DFT results

Crystal	System	Functional	Shortest distance from the molecule's C to the surface's Co [Å]	Elongation of the molecule's most stretched C-C bond on adsorption [%]	Net Bader charge of the adsorbed molecule [e]
bare Co(0001)	3-hexyne adsorbed, 0.84 nm² cell	r2SCAN+rVV10	2.03	15	-0.76